Relaxed structures from a DFT study of Rh on Ta's site at the ⟨100⟩ edge dislocation in Ta (Im-3m)

They can include metastable forms and reference structures, such as a clean host or a free molecule. Learned potentials proposed many of the starting structures, and made any amorphous part.

The defect in the dipole's cell (RhTa407), relaxed in PBEsol with the first 198 atoms held:
408
Lattice="28.0768 0 0 0.112 27.8346 2.3206 0 0 9.2825" pbc="T T T"
Ta 1.74 1.215 2.318
Ta 12.309 1.242 2.318
Ta 5.327 1.472 2.318
Ta 8.729 1.502 2.318
Ta 17.715 3.101 2.318
Ta 21.093 3.052 2.319
Ta 24.468 3.122 2.318
Ta 14.313 3.249 2.318
Ta 27.883 3.274 2.318
Ta 3.347 3.497 2.319
Ta 10.697 3.538 2.317
Ta 7.019 3.828 2.317
Ta 16.106 5.436 2.319
Ta 19.435 5.353 2.319
Ta 22.764 5.365 2.319
Ta 26.097 5.458 2.318
Ta 1.37 5.593 2.318
Ta 12.763 5.572 2.317
Ta 4.778 5.749 2.321
Ta 9.258 5.774 2.313
Ta 17.836 7.697 2.318
Ta 21.106 7.659 2.319
Ta 24.381 7.711 2.319
Ta 14.589 7.81 2.318
Ta 27.636 7.831 2.318
Ta 2.739 8.019 2.319
Ta 11.427 8.005 2.315
Ta 5.71 8.284 2.317
Ta 8.484 8.375 2.315
Ta 0.963 10.323 2.319
Ta 13.211 10.316 2.317
Ta 4.005 10.595 2.318
Ta 10.188 10.617 2.316
Ta 7.082 10.804 2.316
Ta 5.515 13.109 2.318
Ta 8.672 13.114 2.316
Ta 3.933 15.4 2.317
Ta 10.266 15.406 2.318
Ta 7.101 15.495 2.317
Ta 5.497 17.825 2.317
Ta 8.721 17.83 2.318
Ta 7.118 20.176 2.318
Ta 5.461 22.47 2.318
Ta 8.789 22.482 2.318
Ta 3.756 24.713 2.319
Ta 10.51 24.734 2.319
Ta 7.131 24.783 2.318
Ta 1.984 26.882 2.318
Ta 12.273 26.921 2.318
Ta 5.442 27.041 2.318
Ta 8.841 27.06 2.318
Ta 14.161 1.058 4.639
Ta 28.016 1.079 4.639
Ta 3.553 1.359 4.638
Ta 10.469 1.425 4.638
Ta 7.043 1.525 4.638
Ta 19.401 3.06 4.639
Ta 22.783 3.075 4.639
Ta 16.023 3.164 4.639
Ta 26.164 3.188 4.639
Ta 1.551 3.376 4.639
Ta 12.562 3.352 4.638
Ta 5.207 3.688 4.639
Ta 8.789 3.801 4.638
Ta 21.1 5.344 4.639
Ta 17.769 5.387 4.64
Ta 24.431 5.407 4.639
Ta 14.436 5.5 4.639
Ta 27.765 5.52 4.638
Ta 11.097 5.629 4.637
Ta 3.053 5.663 4.64
Ta 6.778 5.936 4.645
Ta 16.206 7.748 4.639
Ta 19.47 7.666 4.639
Ta 22.744 7.674 4.64
Ta 26.014 7.767 4.639
Ta 1.161 7.909 4.639
Ta 12.992 7.902 4.637
Ta 4.266 8.111 4.638
Ta 9.918 8.076 4.635
Ta 7.119 8.6 4.637
Ta 2.487 10.444 4.639
Ta 11.692 10.442 4.636
Ta 5.509 10.768 4.638
Ta 8.679 10.779 4.637
Ta 3.943 13.016 4.638
Ta 10.246 13.026 4.637
Ta 7.096 13.143 4.637
Ta 5.514 15.464 4.637
Ta 8.687 15.472 4.638
Ta 7.109 17.841 4.638
Ta 5.48 20.161 4.638
Ta 8.754 20.169 4.639
Ta 7.124 22.491 4.639
Ta 5.441 24.76 4.639
Ta 8.823 24.775 4.639
Ta 3.726 26.98 4.638
Ta 10.546 27.007 4.639
Ta 7.143 27.07 4.639
Ta 1.74 1.215 6.959
Ta 12.309 1.242 6.959
Ta 5.327 1.472 6.959
Ta 8.729 1.501 6.959
Ta 17.715 3.101 6.96
Ta 21.093 3.052 6.96
Ta 24.468 3.122 6.959
Ta 14.313 3.249 6.96
Ta 27.883 3.274 6.959
Ta 3.347 3.497 6.96
Ta 10.697 3.538 6.958
Ta 7.019 3.828 6.959
Ta 16.106 5.436 6.96
Ta 19.435 5.353 6.96
Ta 22.764 5.365 6.96
Ta 26.097 5.458 6.959
Ta 1.37 5.593 6.959
Ta 12.763 5.572 6.958
Ta 4.778 5.749 6.962
Ta 9.258 5.774 6.954
Ta 17.836 7.697 6.96
Ta 21.106 7.659 6.961
Ta 24.381 7.711 6.96
Ta 14.589 7.81 6.959
Ta 27.636 7.831 6.959
Ta 2.739 8.019 6.96
Ta 11.427 8.005 6.956
Ta 5.71 8.284 6.958
Ta 8.484 8.375 6.956
Ta 0.963 10.323 6.96
Ta 13.211 10.316 6.958
Ta 4.005 10.595 6.959
Ta 10.188 10.617 6.957
Ta 7.082 10.804 6.958
Ta 5.515 13.109 6.959
Ta 8.672 13.114 6.957
Ta 3.933 15.4 6.958
Ta 10.266 15.406 6.959
Ta 7.101 15.495 6.958
Ta 5.497 17.825 6.958
Ta 8.721 17.83 6.959
Ta 7.118 20.176 6.959
Ta 5.461 22.47 6.96
Ta 8.789 22.482 6.959
Ta 3.756 24.713 6.96
Ta 10.51 24.734 6.96
Ta 7.131 24.783 6.959
Ta 1.984 26.882 6.959
Ta 12.273 26.921 6.959
Ta 5.442 27.041 6.959
Ta 8.841 27.06 6.96
Ta 14.162 1.058 9.28
Ta 28.016 1.079 9.28
Ta 3.553 1.359 9.279
Ta 10.469 1.425 9.279
Ta 7.043 1.525 9.279
Ta 19.401 3.06 9.28
Ta 22.783 3.075 9.28
Ta 16.023 3.164 9.28
Ta 26.164 3.188 9.28
Ta 1.551 3.376 9.28
Ta 12.562 3.352 9.279
Ta 5.206 3.688 9.28
Ta 8.789 3.801 9.279
Ta 21.1 5.343 9.28
Ta 17.769 5.387 9.281
Ta 24.431 5.407 9.279
Ta 14.436 5.5 9.28
Ta 27.765 5.52 9.279
Ta 11.097 5.629 9.277
Ta 3.053 5.663 9.281
Ta 6.778 5.936 9.285
Ta 16.206 7.748 9.28
Ta 19.47 7.666 9.28
Ta 22.744 7.674 9.281
Ta 26.014 7.767 9.28
Ta 1.161 7.909 9.28
Ta 12.992 7.902 9.277
Ta 4.266 8.111 9.279
Ta 9.918 8.076 9.276
Ta 7.119 8.6 9.277
Ta 2.487 10.444 9.28
Ta 11.692 10.442 9.277
Ta 5.509 10.768 9.279
Ta 8.679 10.779 9.277
Ta 3.943 13.016 9.279
Ta 10.246 13.026 9.278
Ta 7.096 13.143 9.278
Ta 5.514 15.464 9.278
Ta 8.687 15.472 9.279
Ta 7.109 17.841 9.278
Ta 5.48 20.161 9.279
Ta 8.754 20.169 9.28
Ta 7.125 22.491 9.279
Ta 5.441 24.76 9.28
Ta 8.823 24.775 9.28
Ta 3.726 26.98 9.279
Ta 10.546 27.007 9.279
Ta 7.143 27.07 9.279
Ta 19.384 0.771 2.318
Ta 22.778 0.788 2.319
Ta 15.955 0.91 2.319
Ta 26.239 0.954 2.319
Ta 19.504 10.008 2.318
Ta 22.725 10.013 2.319
Ta 16.318 10.118 2.318
Ta 25.92 10.128 2.32
Ta 17.959 12.435 2.321
Ta 21.122 12.351 2.321
Ta 24.289 12.441 2.32
Ta 14.854 12.639 2.319
Ta 27.401 12.643 2.32
Ta 2.403 12.882 2.319
Ta 11.787 12.891 2.318
Ta 19.55 14.74 2.313
Ta 22.709 14.742 2.314
Ta 16.439 14.949 2.322
Ta 25.816 14.956 2.321
Ta 0.816 15.194 2.32
Ta 13.375 15.199 2.319
Ta 21.138 17.032 2.327
Ta 18.048 17.236 2.313
Ta 24.199 17.255 2.313
Ta 15.014 17.518 2.32
Ta 27.259 17.508 2.319
Ta 2.304 17.705 2.32
Ta 11.906 17.717 2.321
Ta 19.752 19.458 2.255
Ta 22.504 19.556 2.262
Ta 16.796 19.831 2.317
Ta 25.486 19.813 2.32
Ta 0.592 20 2.322
Ta 13.633 20.024 2.319
Ta 3.844 20.123 2.318
Ta 10.387 20.137 2.319
Ta 23.461 22.065 2.298
Ta 26.857 22.24 2.317
Ta 15.458 22.261 2.317
Ta 2.127 22.376 2.32
Ta 12.116 22.4 2.319
Ta 21.219 23.981 2.302
Ta 17.531 24.287 2.31
Ta 24.885 24.338 2.31
Ta 0.342 24.561 2.32
Ta 13.912 24.587 2.318
Ta 19.5 26.316 2.318
Ta 22.895 26.355 2.316
Ta 15.921 26.588 2.316
Ta 26.485 26.62 2.318
Ta 18.965 22.045 2.357
Ta 17.682 0.822 4.641
Ta 21.079 0.76 4.642
Ta 24.495 0.854 4.64
Ta 21.115 9.998 4.641
Ta 17.905 10.05 4.639
Ta 24.327 10.06 4.641
Ta 14.752 10.209 4.638
Ta 27.493 10.219 4.64
Ta 19.539 12.373 4.64
Ta 22.708 12.378 4.641
Ta 16.401 12.527 4.639
Ta 25.85 12.532 4.64
Ta 0.864 12.761 4.639
Ta 13.318 12.758 4.638
Ta 21.128 14.704 4.641
Ta 17.988 14.826 4.641
Ta 24.27 14.835 4.639
Ta 14.917 15.081 4.639
Ta 27.348 15.076 4.64
Ta 2.366 15.308 4.638
Ta 11.83 15.315 4.639
Ta 19.552 17.092 4.641
Ta 22.698 17.098 4.641
Ta 16.543 17.401 4.641
Ta 25.725 17.396 4.64
Ta 0.723 17.617 4.639
Ta 13.479 17.627 4.639
Ta 3.894 17.778 4.637
Ta 10.322 17.789 4.639
Ta 21.087 19.305 4.643
Ta 23.928 19.72 4.64
Ta 18.318 19.766 4.643
Ta 15.237 19.931 4.641
Ta 27.056 19.923 4.639
Ta 2.209 20.066 4.639
Ta 12.019 20.085 4.639
Ta 21.512 21.927 4.627
Ta 17.116 22.207 4.641
Ta 25.169 22.163 4.638
Ta 0.458 22.313 4.639
Ta 13.788 22.333 4.639
Ta 3.792 22.426 4.639
Ta 10.456 22.448 4.638
Ta 19.441 24.031 4.639
Ta 23.041 24.155 4.639
Ta 15.664 24.485 4.64
Ta 26.665 24.453 4.639
Ta 2.061 24.646 4.639
Ta 12.202 24.671 4.639
Ta 21.181 26.304 4.639
Ta 17.759 26.401 4.639
Ta 24.675 26.477 4.639
Ta 0.205 26.754 4.639
Ta 14.065 26.776 4.638
Ta 18.968 22.044 6.928
Ta 19.382 0.768 6.96
Ta 22.782 0.79 6.96
Ta 15.955 0.907 6.96
Ta 26.237 0.954 6.96
Ta 19.504 10.009 6.962
Ta 22.725 10.013 6.963
Ta 16.317 10.118 6.959
Ta 25.92 10.128 6.96
Ta 17.959 12.435 6.959
Ta 21.122 12.351 6.961
Ta 24.289 12.44 6.961
Ta 14.854 12.639 6.958
Ta 27.4 12.643 6.958
Ta 2.403 12.882 6.958
Ta 11.787 12.89 6.957
Ta 19.55 14.739 6.97
Ta 22.709 14.742 6.966
Ta 16.439 14.947 6.958
Ta 25.816 14.957 6.959
Ta 0.817 15.195 6.959
Ta 13.375 15.198 6.958
Ta 21.138 17.031 6.956
Ta 18.047 17.236 6.969
Ta 24.2 17.255 6.966
Ta 15.013 17.518 6.961
Ta 27.259 17.508 6.96
Ta 2.304 17.706 6.956
Ta 11.906 17.717 6.958
Ta 19.75 19.457 7.032
Ta 22.503 19.554 7.023
Ta 16.796 19.832 6.967
Ta 25.487 19.814 6.958
Ta 0.591 20 6.957
Ta 13.632 20.024 6.959
Ta 3.844 20.123 6.959
Ta 10.388 20.138 6.958
Ta 23.458 22.064 6.974
Ta 26.857 22.24 6.961
Ta 15.458 22.261 6.963
Ta 2.128 22.376 6.959
Ta 12.117 22.4 6.958
Ta 21.22 23.982 6.976
Ta 17.532 24.287 6.968
Ta 24.883 24.337 6.967
Ta 0.342 24.561 6.958
Ta 13.912 24.587 6.959
Ta 19.501 26.316 6.96
Ta 22.895 26.355 6.963
Ta 15.921 26.588 6.963
Ta 26.485 26.62 6.961
Ta 17.683 0.822 9.278
Ta 21.079 0.759 9.278
Ta 24.495 0.855 9.281
Ta 17.902 10.048 9.28
Ta 21.114 9.998 9.282
Ta 24.329 10.058 9.282
Ta 14.751 10.209 9.28
Ta 27.494 10.218 9.281
Ta 19.535 12.37 9.282
Ta 22.71 12.377 9.282
Ta 16.395 12.521 9.28
Ta 25.857 12.527 9.281
Ta 0.867 12.759 9.28
Ta 13.314 12.757 9.279
Ta 21.127 14.708 9.282
Ta 17.975 14.815 9.282
Ta 24.281 14.823 9.281
Ta 14.909 15.078 9.28
Ta 27.354 15.078 9.281
Ta 2.365 15.308 9.28
Ta 11.829 15.314 9.28
Ta 19.549 17.074 9.283
Ta 22.701 17.093 9.28
Ta 16.527 17.389 9.282
Ta 25.735 17.386 9.281
Ta 0.734 17.616 9.28
Ta 13.468 17.626 9.281
Ta 3.894 17.778 9.278
Ta 10.321 17.789 9.28
Rh 21.113 19.144 9.284
Ta 18.284 19.737 9.285
Ta 24.001 19.697 9.28
Ta 15.217 19.931 9.282
Ta 27.081 19.925 9.28
Ta 2.21 20.067 9.28
Ta 12.016 20.087 9.28
Ta 21.544 21.768 9.277
Ta 17.132 22.193 9.282
Ta 25.174 22.159 9.278
Ta 0.465 22.317 9.28
Ta 13.783 22.335 9.28
Ta 3.794 22.427 9.28
Ta 10.455 22.449 9.279
Ta 19.477 23.97 9.28
Ta 23.012 24.136 9.279
Ta 15.661 24.476 9.28
Ta 26.68 24.458 9.28
Ta 2.06 24.648 9.281
Ta 12.203 24.671 9.28
Ta 21.18 26.291 9.281
Ta 17.77 26.385 9.281
Ta 24.674 26.472 9.281
Ta 0.208 26.759 9.28
Ta 14.062 26.777 9.28

The defect in the dipole's cell (RhTa407), relaxed in PBEsol with the first 198 atoms held:
408
Lattice="28.0768 0 0 0.112 27.8346 2.3206 0 0 9.2825" pbc="T T T"
Ta 26.24 0.953 2.319
Ta 1.74 1.215 2.318
Ta 12.309 1.242 2.318
Ta 5.327 1.472 2.318
Ta 8.729 1.502 2.318
Ta 17.715 3.101 2.318
Ta 21.093 3.052 2.319
Ta 24.468 3.122 2.318
Ta 14.313 3.249 2.318
Ta 27.883 3.274 2.318
Ta 3.347 3.497 2.319
Ta 10.697 3.538 2.317
Ta 7.019 3.828 2.317
Ta 16.106 5.436 2.319
Ta 19.435 5.353 2.319
Ta 22.764 5.365 2.319
Ta 26.097 5.458 2.318
Ta 1.37 5.593 2.318
Ta 12.763 5.572 2.317
Ta 4.778 5.749 2.321
Ta 9.258 5.774 2.313
Ta 17.836 7.697 2.318
Ta 21.106 7.659 2.319
Ta 24.381 7.711 2.319
Ta 14.589 7.81 2.318
Ta 27.636 7.831 2.318
Ta 2.739 8.019 2.319
Ta 11.427 8.005 2.315
Ta 5.71 8.284 2.317
Ta 8.484 8.375 2.315
Ta 0.963 10.323 2.319
Ta 4.005 10.595 2.318
Ta 10.188 10.617 2.316
Ta 7.082 10.804 2.316
Ta 2.404 12.882 2.318
Ta 5.515 13.109 2.318
Ta 8.672 13.114 2.316
Ta 3.933 15.4 2.317
Ta 7.101 15.495 2.317
Ta 5.497 17.825 2.317
Ta 3.844 20.124 2.318
Ta 7.118 20.176 2.318
Ta 5.461 22.47 2.318
Ta 3.756 24.713 2.319
Ta 7.131 24.783 2.318
Ta 1.984 26.882 2.318
Ta 5.442 27.041 2.318
Ta 8.841 27.06 2.318
Ta 28.016 1.079 4.639
Ta 3.553 1.359 4.638
Ta 10.469 1.425 4.638
Ta 7.043 1.525 4.638
Ta 19.401 3.06 4.639
Ta 22.783 3.075 4.639
Ta 16.023 3.164 4.639
Ta 26.164 3.188 4.639
Ta 1.551 3.376 4.639
Ta 12.562 3.352 4.638
Ta 5.207 3.688 4.639
Ta 8.789 3.801 4.638
Ta 21.1 5.344 4.639
Ta 17.769 5.387 4.64
Ta 24.431 5.407 4.639
Ta 14.436 5.5 4.639
Ta 27.765 5.52 4.638
Ta 11.097 5.629 4.637
Ta 3.053 5.663 4.64
Ta 6.778 5.936 4.645
Ta 16.206 7.748 4.639
Ta 19.47 7.666 4.639
Ta 22.744 7.674 4.64
Ta 26.014 7.767 4.639
Ta 1.161 7.909 4.639
Ta 12.992 7.902 4.637
Ta 4.266 8.111 4.638
Ta 9.918 8.076 4.635
Ta 7.119 8.6 4.637
Ta 27.495 10.216 4.64
Ta 2.487 10.444 4.639
Ta 11.692 10.442 4.636
Ta 5.509 10.768 4.638
Ta 8.679 10.779 4.637
Ta 3.943 13.016 4.638
Ta 7.096 13.143 4.637
Ta 2.367 15.309 4.639
Ta 5.514 15.464 4.637
Ta 8.687 15.472 4.638
Ta 3.894 17.779 4.637
Ta 7.109 17.841 4.638
Ta 5.48 20.161 4.638
Ta 3.793 22.427 4.64
Ta 7.124 22.491 4.639
Ta 2.06 24.647 4.64
Ta 5.441 24.76 4.639
Ta 8.823 24.775 4.639
Ta 0.208 26.756 4.639
Ta 3.726 26.98 4.638
Ta 10.546 27.007 4.639
Ta 7.143 27.07 4.639
Ta 26.24 0.953 6.96
Ta 1.74 1.215 6.959
Ta 12.309 1.242 6.959
Ta 5.327 1.472 6.959
Ta 8.729 1.501 6.959
Ta 17.715 3.101 6.96
Ta 21.093 3.052 6.96
Ta 24.468 3.122 6.959
Ta 14.313 3.249 6.96
Ta 27.883 3.274 6.959
Ta 3.347 3.497 6.96
Ta 10.697 3.538 6.958
Ta 7.019 3.828 6.959
Ta 16.106 5.436 6.96
Ta 19.435 5.353 6.96
Ta 22.764 5.365 6.96
Ta 26.097 5.458 6.959
Ta 1.37 5.593 6.959
Ta 12.763 5.572 6.958
Ta 4.778 5.749 6.962
Ta 9.258 5.774 6.954
Ta 17.836 7.697 6.96
Ta 21.106 7.659 6.961
Ta 24.381 7.711 6.96
Ta 14.589 7.81 6.959
Ta 27.636 7.831 6.959
Ta 2.739 8.019 6.96
Ta 11.427 8.005 6.956
Ta 5.71 8.284 6.958
Ta 8.484 8.375 6.956
Ta 0.963 10.323 6.96
Ta 4.005 10.595 6.959
Ta 10.188 10.617 6.957
Ta 7.082 10.804 6.958
Ta 2.404 12.882 6.959
Ta 5.515 13.109 6.959
Ta 8.672 13.114 6.957
Ta 3.933 15.4 6.958
Ta 7.101 15.495 6.958
Ta 5.497 17.825 6.958
Ta 3.844 20.124 6.959
Ta 7.118 20.176 6.959
Ta 5.461 22.47 6.96
Ta 3.756 24.713 6.96
Ta 7.131 24.783 6.959
Ta 1.984 26.882 6.959
Ta 5.442 27.041 6.959
Ta 8.841 27.06 6.96
Ta 28.016 1.079 9.28
Ta 3.553 1.359 9.279
Ta 10.469 1.425 9.279
Ta 7.043 1.525 9.279
Ta 19.401 3.06 9.28
Ta 22.783 3.075 9.28
Ta 16.023 3.164 9.28
Ta 26.164 3.188 9.28
Ta 1.551 3.376 9.28
Ta 12.562 3.352 9.279
Ta 5.206 3.688 9.28
Ta 8.789 3.801 9.279
Ta 21.1 5.343 9.28
Ta 17.769 5.387 9.281
Ta 24.431 5.407 9.279
Ta 14.436 5.5 9.28
Ta 27.765 5.52 9.279
Ta 11.097 5.629 9.277
Ta 3.053 5.663 9.281
Ta 6.778 5.936 9.285
Ta 16.206 7.748 9.28
Ta 19.47 7.666 9.28
Ta 22.744 7.674 9.281
Ta 26.014 7.767 9.28
Ta 1.161 7.909 9.28
Ta 12.992 7.902 9.277
Ta 4.266 8.111 9.279
Ta 9.918 8.076 9.276
Ta 7.119 8.6 9.277
Ta 27.495 10.216 9.28
Ta 2.487 10.444 9.28
Ta 11.692 10.442 9.277
Ta 5.509 10.768 9.279
Ta 8.679 10.779 9.277
Ta 3.943 13.016 9.279
Ta 7.096 13.143 9.278
Ta 2.367 15.309 9.279
Ta 5.514 15.464 9.278
Ta 8.687 15.472 9.279
Ta 3.894 17.779 9.278
Ta 7.109 17.841 9.278
Ta 5.48 20.161 9.279
Ta 3.793 22.427 9.28
Ta 7.125 22.491 9.279
Ta 2.06 24.647 9.28
Ta 5.441 24.76 9.28
Ta 8.823 24.775 9.28
Ta 0.208 26.756 9.28
Ta 3.726 26.98 9.279
Ta 10.546 27.007 9.279
Ta 7.143 27.07 9.279
Ta 19.384 0.769 2.317
Ta 22.777 0.791 2.317
Ta 15.955 0.909 2.318
Ta 19.508 10.007 2.319
Ta 22.73 10.015 2.32
Ta 16.318 10.113 2.318
Ta 25.92 10.132 2.319
Ta 13.21 10.313 2.317
Ta 21.128 12.35 2.32
Ta 17.961 12.424 2.319
Ta 24.291 12.447 2.32
Ta 14.847 12.625 2.317
Ta 27.401 12.646 2.319
Ta 11.782 12.887 2.317
Ta 19.555 14.726 2.32
Ta 22.712 14.75 2.319
Ta 16.425 14.917 2.319
Ta 25.809 14.97 2.319
Ta 0.814 15.195 2.318
Ta 13.368 15.196 2.318
Ta 10.262 15.406 2.318
Ta 21.15 17.034 2.319
Ta 18.016 17.186 2.32
Ta 24.197 17.276 2.318
Ta 14.993 17.502 2.319
Ta 27.252 17.513 2.318
Ta 2.3 17.706 2.317
Ta 11.894 17.716 2.319
Ta 8.718 17.831 2.318
Rh 19.618 19.21 2.32
Ta 22.453 19.6 2.319
Ta 16.724 19.799 2.321
Ta 25.483 19.825 2.319
Ta 0.59 19.996 2.319
Ta 13.61 20.023 2.319
Ta 10.387 20.142 2.318
Ta 19.08 21.841 2.324
Ta 23.455 22.089 2.317
Ta 26.864 22.238 2.318
Ta 15.458 22.255 2.32
Ta 2.129 22.374 2.319
Ta 12.116 22.405 2.318
Ta 8.789 22.484 2.317
Ta 21.19 23.957 2.319
Ta 17.609 24.218 2.319
Ta 24.899 24.339 2.318
Ta 0.347 24.56 2.319
Ta 13.915 24.587 2.318
Ta 10.513 24.736 2.318
Ta 19.497 26.306 2.319
Ta 22.886 26.346 2.319
Ta 15.949 26.559 2.319
Ta 26.494 26.626 2.319
Ta 12.277 26.924 2.318
Ta 17.682 0.821 4.639
Ta 21.079 0.761 4.64
Ta 24.492 0.855 4.64
Ta 14.167 1.053 4.639
Ta 17.906 10.045 4.638
Ta 21.118 9.998 4.64
Ta 24.33 10.062 4.641
Ta 14.751 10.204 4.638
Ta 19.542 12.367 4.641
Ta 22.712 12.385 4.643
Ta 16.396 12.512 4.639
Ta 25.853 12.537 4.64
Ta 0.864 12.762 4.64
Ta 13.313 12.754 4.64
Ta 10.244 13.026 4.638
Ta 21.132 14.714 4.634
Ta 17.979 14.803 4.638
Ta 24.27 14.844 4.643
Ta 14.902 15.066 4.642
Ta 27.347 15.079 4.64
Ta 11.824 15.313 4.638
Ta 22.68 17.127 4.635
Ta 16.527 17.374 4.638
Ta 25.716 17.401 4.637
Ta 0.722 17.616 4.64
Ta 13.46 17.62 4.639
Ta 10.316 17.791 4.641
Ta 21.02 19.324 4.575
Ta 18.255 19.703 4.593
Ta 23.929 19.729 4.63
Ta 15.219 19.919 4.643
Ta 27.059 19.923 4.638
Ta 2.211 20.063 4.639
Ta 12.014 20.09 4.641
Ta 8.753 20.172 4.639
Ta 17.147 22.17 4.606
Ta 25.184 22.164 4.637
Ta 0.465 22.31 4.639
Ta 13.794 22.336 4.638
Ta 10.457 22.454 4.64
Ta 19.438 23.995 4.623
Ta 23.058 24.177 4.628
Ta 15.69 24.467 4.629
Ta 26.684 24.459 4.638
Ta 12.209 24.672 4.64
Ta 21.172 26.299 4.645
Ta 17.766 26.393 4.634
Ta 24.684 26.486 4.636
Ta 14.08 26.769 4.635
Ta 19.545 17.052 4.65
Ta 21.575 21.939 4.767
Ta 19.384 0.769 6.962
Ta 22.777 0.791 6.963
Ta 15.955 0.91 6.961
Ta 19.508 10.009 6.961
Ta 22.727 10.017 6.961
Ta 16.32 10.116 6.958
Ta 25.919 10.131 6.961
Ta 13.211 10.314 6.958
Ta 17.963 12.427 6.96
Ta 21.125 12.355 6.962
Ta 24.288 12.451 6.961
Ta 14.854 12.631 6.959
Ta 27.399 12.645 6.96
Ta 11.784 12.887 6.958
Ta 19.554 14.729 6.961
Ta 22.7 14.76 6.96
Ta 16.436 14.936 6.961
Ta 25.806 14.966 6.96
Ta 0.814 15.196 6.959
Ta 13.37 15.191 6.959
Ta 10.263 15.405 6.959
Ta 21.135 17.075 6.961
Ta 18.028 17.214 6.961
Ta 24.19 17.272 6.96
Ta 15 17.508 6.961
Ta 27.243 17.512 6.96
Ta 2.3 17.706 6.958
Ta 11.905 17.716 6.96
Ta 8.72 17.83 6.958
Ta 19.708 19.466 6.961
Ta 22.467 19.607 6.961
Ta 16.794 19.819 6.962
Ta 25.474 19.819 6.96
Ta 0.587 19.996 6.96
Ta 13.635 20.023 6.961
Ta 10.39 20.141 6.959
Ta 18.954 22.046 6.967
Ta 23.524 22.096 6.958
Ta 26.866 22.236 6.96
Ta 15.47 22.257 6.961
Ta 2.127 22.373 6.96
Ta 12.127 22.403 6.959
Ta 8.792 22.484 6.959
Ta 21.207 24.013 6.961
Ta 17.529 24.275 6.961
Ta 24.919 24.361 6.959
Ta 0.348 24.561 6.96
Ta 13.933 24.578 6.959
Ta 10.515 24.736 6.96
Ta 19.487 26.325 6.96
Ta 22.902 26.361 6.96
Ta 15.929 26.58 6.96
Ta 26.496 26.628 6.96
Ta 12.284 26.918 6.959
Ta 21.577 21.939 9.147
Ta 17.677 0.822 9.281
Ta 21.08 0.757 9.281
Ta 24.492 0.852 9.281
Ta 14.174 1.049 9.28
Ta 17.906 10.045 9.281
Ta 21.118 9.997 9.283
Ta 24.33 10.062 9.282
Ta 14.751 10.204 9.279
Ta 19.542 12.367 9.28
Ta 22.712 12.385 9.281
Ta 16.396 12.513 9.28
Ta 25.853 12.537 9.28
Ta 0.864 12.762 9.28
Ta 13.313 12.754 9.277
Ta 10.244 13.025 9.277
Ta 21.132 14.713 9.287
Ta 17.978 14.803 9.284
Ta 24.27 14.845 9.278
Ta 14.902 15.065 9.278
Ta 27.348 15.08 9.279
Ta 11.824 15.313 9.28
Ta 19.545 17.053 9.271
Ta 22.68 17.127 9.284
Ta 16.528 17.375 9.284
Ta 25.716 17.401 9.283
Ta 0.723 17.616 9.279
Ta 13.46 17.62 9.28
Ta 10.315 17.79 9.278
Ta 21.018 19.324 9.347
Ta 18.254 19.705 9.33
Ta 23.93 19.729 9.29
Ta 15.22 19.918 9.28
Ta 27.059 19.923 9.282
Ta 2.212 20.063 9.279
Ta 12.013 20.089 9.278
Ta 8.753 20.172 9.279
Ta 17.145 22.171 9.317
Ta 25.184 22.164 9.281
Ta 0.466 22.31 9.281
Ta 13.794 22.336 9.281
Ta 10.457 22.453 9.278
Ta 19.437 23.995 9.299
Ta 23.058 24.178 9.291
Ta 15.689 24.467 9.292
Ta 26.685 24.459 9.282
Ta 12.209 24.672 9.279
Ta 21.172 26.299 9.275
Ta 17.766 26.393 9.287
Ta 24.684 26.487 9.284
Ta 14.08 26.769 9.283
